Computed values

Compound; Space group; Functional; Remark; Wavenumber of the lowest-lying optical phonon at the Brillouin zone centre (negative if imaginary) [cm-1]
HgSiF6; R-3; PBEsol+D3; -; 108.2
Ra2ZnSO6; Fm-3m; PBEsol; doubtful: two programs disagree under PBEsol; -108.1
Na4Au2PAs; Amm2; PET-OMat-S (machine-learned potential); -; 38.78
K3LuBi2O8; P-3m1; SevenNet-0 (machine-learned potential); -; -84.04